At the rev-vdW-DF2 level, a lone Al atom adsorbed on H-covered Si(100)-2×1 (two H per dimer, one on each Si atom) (including any reaction with the surface) (remark: the same calculation in r2SCAN+rVV10 missed its lab check; it reacts with the surface, and a lower structure may well be missing) shows an adsorption energy relative to the isolated gas-phase atom (positive = exothermic) of 1.20 eV.
At the r²SCAN+rVV10 level, an isolated Sn adatom on single-layer WSe2 (unreacted with the surface) (remark: this method missed its lab check) shows an adsorption energy relative to the isolated gas-phase atom (positive = exothermic) of 0.98 eV.
According to r²SCAN+rVV10, a single Mo adatom on hydroxylated monoclinic HfO2(-111), with 2.3 terminal OH and 2.3 bridging OH per nm² (unreacted with the surface) (remark: this method missed its lab check) has an adsorption energy relative to the isolated gas-phase atom (positive = exothermic) of 1.32 eV.
At the DFT-PBEsol level, a single Au adatom on α-cristobalite SiO2(101) with 4.9 single silanols per nm² (unreacted with the surface) (remark: the same calculation in r2SCAN+rVV10 missed its lab check) shows an adsorption energy relative to the isolated gas-phase atom (positive = exothermic) of 0.45 eV.